Si dangling bond back-bonded to three N atoms near the interface of Si3N4 on the polar faces of Al0.25Ga0.75N, 5.1 Å into the amorphous Si3N4 from interface 2, the N face, (000-1), of Al0.25Ga0.75N against Si3N4 by r2SCAN (remark: one site in one model; shallow levels aren't counted) -> stable charge with the Fermi level at the VBM of Al0.25Ga0.75N 1 e, stable charge with the Fermi level at the CBM of Al0.25Ga0.75N -1 e
an O vacancy near the interface of Al2O3 on Al0.25Ga0.75N(0001), 1.1 Å into the amorphous Al2O3 from interface 1, the Ga face, (0001), of Al0.25Ga0.75N against Al2O3, at a site bonded to 2 Al + 1 Ga by r2SCAN (remark: one site in one model; shallow levels aren't counted; a lower structure may be missing) -> stable charge with the Fermi level at the VBM of Al0.25Ga0.75N 2 e, stable charge with the Fermi level at the CBM of Al0.25Ga0.75N 0.00 e